DFT results

Compound	Symmetry	Method	ρ_calc [g/cm^3]	E_coh [eV atom⁻¹]
Pb2LuSbO6	C2	r2SCAN+rVV10	9.60	5.19